Calculated properties

Nb2Ti3V4 (P-3m1), +1% biaxial strain in the (0001) plane by HISS => DOS near E_F (about ±0.2 eV) 0.518 states/eV per atom, E(ε) − E(0) 3.485 meV per atom, mean biaxial stress (tension positive) 3.481 GPa
HfAu4 (I4/mmm) by PBEsol+SOC => DOS near E_F (about ±0.2 eV) 0.354 states/eV per atom
HfZr4Zn (P4/mmm, tetragonal), +0.75% biaxial strain in the (100) plane by DFT (PBEsol) => DOS near E_F (about ±0.2 eV) 1.206 states/eV per atom, E(ε) − E(0) 0.959 meV per atom, mean biaxial stress (tension positive) 1.152 GPa
Sc5CN4 (I4/m, tetragonal) by WC => DOS near E_F (about ±0.2 eV) 0.307 states/eV per atom
Ni3Sb2 (Ibam, orthorhombic), -1% biaxial strain in the (001) plane by DFT (PBEsol) => DOS near E_F (about ±0.2 eV) 0.490 states/eV per atom, E(ε) − E(0) 2.163 meV per atom, mean biaxial stress (tension positive) -2.300 GPa
Mo3Ga2 (P4/mbm, tetragonal) by DFT (r2SCAN) => DOS near E_F (about ±0.2 eV) 0.681 states/eV per atom
ordered GaP0.2As0.8 (R-3m, rhombohedral) by hybrid DFT (HSE06) (remark: doubtful) => DOS near E_F (about ±0.2 eV) 0.407 states/eV per atom
Mn3Si (Pm-3n, cubic), no spin by DFT (PBEsol) => DOS near E_F (about ±0.2 eV) 1.674 states/eV per atom, ΔE vs. FM start 8.45 meV per Mn atom
Ca2Ir4InGe3 (P-4m2, tetragonal) by DFT (PBEsol) => DOS near E_F (about ±0.2 eV) 0.440 states/eV per atom
1T-TiSe2 (P-3m1, trigonal) by vdW-DF => DOS near E_F (about ±0.2 eV) 0.279 states/eV per atom, mean Fermi speed 2.721 10⁵ m/s
Y2Pt4In3 (P-3m1, trigonal), on the lattice of Y2Co4In3 by DFT (PBEsol) => DOS near E_F (about ±0.2 eV) 0.387 states/eV per atom
ZrTiZnGa (I-4m2, tetragonal), -2.4% biaxial strain in the (001) plane by DFT (r2SCAN) => DOS near E_F (about ±0.2 eV) 0.731 states/eV per atom, mean Fermi speed 3.684 10⁵ m/s, E(ε) − E(0) 8.808 meV per atom, mean biaxial stress (tension positive) -3.362 GPa
Pb2SiC (R3m), at 1.5 GPa by hybrid DFT (HSE06) => DOS near E_F (about ±0.2 eV) 0.234 states/eV per atom
WMoRu5Ag (Amm2, orthorhombic) by WC (remark: doubtful: the average over energy may be far from the value at the Fermi level itself, and can even change the other way) => DOS near E_F (about ±0.2 eV) 0.816 states/eV per atom
TaCo2B4 (Immm, orthorhombic) by r²SCAN-L => DOS near E_F (about ±0.2 eV) 0.274 states/eV per atom
ordered Ta0.5Nb0.5N (Cm, monoclinic) by DFT (PBEsol) => DOS near E_F (about ±0.2 eV) 0.269 states/eV per atom